Calculated properties

| Compound | Case | Functional | Remark | Isotropic hyperfine parameter a for ²⁷Al [MHz] | ²⁷Al dipolar hyperfine coupling b (A$_∥$ = a$_{iso}$ + 2b) [MHz] |
|---|---|---|---|---|---|
| aluminium nitride (AlN) | Li dopant on an Al site next to a Sc dopant on an Al site, charge +1, spin 3/2, about Cs symmetry, nucleus: Al with 4 N at 1.85 to 1.91 Å, 1.91 Å from the atom with the most spin, mean of 2 alike | DD-PBE0 on HSE06 geometries | the isotropic part lacks core polarization | -8.75 | 0.44 |